Q: What does DFT-r2SCAN give for Sc3Ru3BP2 (P-62m, #189)?
A: The E_f is -1.15 eV/atom.

Q: What does r2SCAN+rVV10 give for Cs2CoPd2Se4 (cesium cobalt palladium selenide) (Fmmm, #69)?
A: The E_f is -0.79 eV/atom.

Q: What does DFT-r2SCAN give for the Sc-Nb-Ni-Sn compound ScNbNi2Sn2 (Pmn21, #31)?
A: The E_f is -0.58 eV/atom.

Q: What does DFT-r2SCAN give for ZnMnInS4 (zinc manganese indium sulfide) (Imma, #74)?
A: The E_f is -0.84 eV/atom.

Task: estimate the DFT-r2SCAN result for Nb3Mn8Zn (Cm).
Answer: E_f 0.00 eV/atom

Task: estimate the DFT-r2SCAN result for the Sr-Cu-Al compound SrCu2Al2 (I4/mmm, #139).
Answer: E_f -0.24 eV/atom

Task: estimate the DFT-r2SCAN result for Hf2NiPdCu2Al2 (P-4m2, #115).
Answer: E_f -0.56 eV/atom

Q: What does DFT-r2SCAN give for CaNiCu11 (C2/m)?
A: The E_f is -0.03 eV/atom.

Q: What does r2SCAN+rVV10 give for Ca4AsSe2Cl (I4/mmm, #139)?
A: The E_f is -2.16 eV/atom.

Task: estimate the DFT-r2SCAN result for Mn2PtAuSb2 (manganese platinum gold antimonide) (R3m, #160).
Answer: E_f -0.42 eV/atom

Task: estimate the DFT-r2SCAN result for Sc4AgAu5 (P4/mmm).
Answer: E_f -0.74 eV/atom

Q: What does DFT-r2SCAN give for Tl3Cr2PaS6 (C2/m)?
A: The E_f is -1.04 eV/atom.

Q: What does DFT-r2SCAN give for Y3AgAu2In3 (P-62m)?
A: The E_f is -0.77 eV/atom.

Q: What does r2SCAN+rVV10 give for C12H12Cl3NO2 (P-1, #2)?
A: The E_f is -0.18 eV/atom.

Task: estimate the r2SCAN+U result for Ra2LuPuO6 (radium lutetium plutonium oxide) (Fm-3m, #225).
Answer: E_f -3.36 eV/atom

Task: estimate the DFT-r2SCAN result for NaPuW2O8 (sodium plutonium tungsten oxide) (I-4, #82).
Answer: E_f -2.66 eV/atom

Task: estimate the r2SCAN+U result for Tl4WF6 (P4/mnc).
Answer: E_f -1.86 eV/atom

Task: estimate the DFT-r2SCAN result for CoNi2InB (cobalt nickel indium boride) (P4/mmm, #123).
Answer: E_f -0.13 eV/atom

Q: What does DFT-r2SCAN give for ScMgNi4 (F-43m)?
A: The E_f is -0.38 eV/atom.

Q: What does DFT-r2SCAN give for MnCu5Ge2 (P4/mmm)?
A: The E_f is 0.01 eV/atom.

Task: estimate the DFT-r2SCAN result for the Sr-Ca-Pd compound SrCa4Pd2 (P21/m, #11).
Answer: E_f -0.42 eV/atom

Q: What does r2SCAN+U give for Mn3Fe(PO4)4 (Pm, #6)?
A: The E_f is -2.29 eV/atom.

Task: estimate the DFT-r2SCAN result for Li4RaN2 (lithium radium nitride) (I41/amd, #141).
Answer: E_f -0.42 eV/atom

Task: estimate the r2SCAN+rVV10 result for PdF4 (P2/c).
Answer: E_f -1.33 eV/atom